Computed values

amorphous indium-zinc oxide (1:2 In:Zn), In atom (bonded to 5 O; to 6 O without the defect; 2.49 Å from the defect) at an O vacancy (charge +2; the missing O was bonded to 2 In and 2 Zn; nearest metals Zn at 2.2 Å, In at 2.5 Å, Zn at 2.6 Å, In at 2.6 Å and Zn at 3.3 Å) / LAK on r2SCAN geometries (remark: such values missed their lab check, which had only other elements; a learned potential made the glass) / ¹¹⁵In quadrupole coupling C_Q (eQV_zz/h): 246 MHz
amorphous In-Ga oxide (In:Ga = 1:2), In atom (with a share of the trapped electrons; neighbours O at 2.16, 2.23, 2.31, 2.31 and 2.51 Å; nearest metal Ga at 2.61 Å; 3.75 Å from the defect) at interstitial H (charge -1; as a hydroxyl; nearest metals Ga at 2.3 Å, In at 2.5 Å, In at 2.5 Å, In at 2.8 Å and Ga at 3.1 Å) / LAK on r2SCAN geometries (remark: such values missed their lab check, which had only other elements; a learned potential made the glass; metals trap two of the electrons, and in HSE06 such forms are almost never as stable as charge +1; includes a lasting rearrangement of the glass) / ¹¹⁵In quadrupole coupling C_Q (eQV_zz/h): -270 MHz / asymmetry η$_{Q}$ of the quadrupole coupling tensor: 0.79
amorphous In2O3, In atom (bonded to 6 O at 2.06 to 2.44 Å) (the higher in coupling of 2 such), defect-free, quenched sample 6 / HSE06 on r2SCAN geometries (remark: such values missed their lab check, which had only other elements; a learned potential made the glass) / ¹¹⁵In quadrupole coupling C_Q (eQV_zz/h): 184 MHz
amorphous InGaZnO_x (In/Ga/Zn molar ratio 3/2/1), In atom (bonded to 5 O at 2.04 to 2.33 Å), pristine structure from quench run 8 / HSE06 on r2SCAN geometries (remark: such values missed their lab check, which had only other elements; a learned potential made the glass) / ¹¹⁵In quadrupole coupling C_Q (eQV_zz/h): -344 MHz